Simulation summary

GGA-PBEsol gives Mo2 on θ-TaN(0001) terminated by a full NH layer in place of the next N (remark: an idealized termination; the same calculation in r2SCAN+rVV10 missed its lab check; reactions weren't searched for, so a lower one may exist) an energy of a form that breaks surface bonds, relative to the lowest intact form of -1.56 eV.
r²SCAN+rVV10 predicts that a 4-atom W cluster on α-cristobalite SiO2(101) with 4.9 F per nm² (remark: this method missed its lab check; reactions weren't searched for, so a lower one may exist) has an energy of a form that breaks surface bonds, relative to the lowest intact form of -2.85 eV.
r²SCAN+rVV10 gives Ir_5 supported on CH₃-passivated Si(111), every top-layer Si atom capped by a single CH₃ (remark: this method missed its lab check; reactions weren't searched for, so a lower one may exist) an energy of a form that breaks surface bonds, relative to the lowest intact form of -1.91 eV.
r²SCAN+rVV10 gives a 6-atom Ru cluster on TiN(111), with a full layer of O in the places of the next N, and H on one O in three (remark: an idealized termination; this method missed its lab check; reactions weren't searched for, so a lower one may exist) an energy of a form that breaks surface bonds, relative to the lowest intact form of -2.37 eV.
r²SCAN+rVV10 gives a 2-atom Al cluster on Ru(0001), with a quarter layer of O in hcp hollows (2×2) (remark: the slab's magnetism may be an artefact; this method missed its lab check; reactions weren't searched for, so a lower one may exist) an energy of a form that breaks surface bonds, relative to the lowest intact form of -2.01 eV.
r²SCAN+rVV10 predicts that a 6-atom Ru cluster on monolayer 1T-PtSe2 (remark: this method missed its lab check; reactions weren't searched for, so a lower one may exist) has an energy of a form that breaks surface bonds, relative to the lowest intact form of -4.96 eV.